When monoclinic Sn7Si5 (C2) is calculated with r2SCAN meta-GGA (remark: without LO-TO splitting), the top zone-centre optical mode is 414 cm-1.